At the HSE06 hybrid DFT level, rhombohedral Nb3Co3Al2 (R32) shows an E_f of 0.07 eV atom⁻¹.

At the GGA-PBEsol level, tetragonal CaTi2In4 (I4/mmm) shows an E_f of -0.29 eV atom⁻¹.

According to DFT-LDA, hexagonal CeNiSi (P63/mmc) (remark: doubtful: it includes the strain energy of another functional's geometry) has an E_f of -0.69 eV atom⁻¹.

When LaSi2 (I41/amd) is measured, the formation enthalpy is -44.4 kcal/mol (298 K). At the LAK level, α-ThSi2-type LaSi2 (I41/amd) (remark: doubtful: it includes the strain energy of another functional's geometry) shows an E_f of -0.61 eV atom⁻¹.

According to r2SCAN-L, Hf2TaWS8 (P3m1) (remark: doubtful: it includes the strain energy of another functional's geometry) has an E_f of -1.28 eV atom⁻¹.

According to GGA-PBEsol, HfPtGe (P63mc) has an E_f of -0.94 eV atom⁻¹.

At the RPA@PBEsol level, rhombohedral TaWCo3Cu (R3m) (remark: doubtful: it includes the strain energy of another functional's geometry) shows an E_f of 0.07 eV atom⁻¹.

According to PBEsol+SOC, tetragonal V2Pt3 (I4/mmm) (remark: doubtful: it includes the strain energy of another functional's geometry) has an E_f of -0.54 eV atom⁻¹.

At the SevenNet-l3i5 (machine-learned potential) level, rhombohedral PtNi2Pb4 (R-3m) shows an E_f of -0.02 eV atom⁻¹.

At the TM level, InSH (P-6m2) shows an E_f of 0.01 eV atom⁻¹.

At the SevenNet-l3i5 (machine-learned potential) level, rhombohedral Co2Zn2Ni3 (R3m) shows an E_f of -0.02 eV atom⁻¹.

At the SOGGA level, a 2D sheet of WReSeS3 shows an E_f of -0.56 eV atom⁻¹.

At the r2SCAN+rVV10 level, tetragonal CuV2Si2 (P4/mbm) shows an E_f of -0.29 eV atom⁻¹.

According to SOGGA, trigonal HgZnSeTe (P3m1) has an E_f of -0.25 eV atom⁻¹.

According to PBEsol+D3(BJ), Au2SiSe2S (Cmc21) (remark: doubtful: it includes the strain energy of another functional's geometry) has an E_f of -0.10 eV atom⁻¹.

At the optPBE-vdW level, tetragonal La3ZrIr2Rh2 (P4mm) (remark: doubtful: it includes the strain energy of another functional's geometry) shows an E_f of -0.71 eV atom⁻¹.